The complex formed by a N vacancy defect and an Y dopant on an Al site (Vac$_{N}$–Y$_{Al}$) in w-aluminum nitride (charge +2, spin 1/2, about Cs symmetry, nucleus: N with 4 Al at 1.84 to 1.92 Å, 1.84 Å from the atom with the most spin, mean of 2 alike) was studied in r2SCAN on HSE06 geometries, where its quadrupolar coupling constant C$_Q$ for nitrogen-14 equals 0.48 MHz and its spin density integrated over the atom's Voronoi cell equals 0.040 electrons.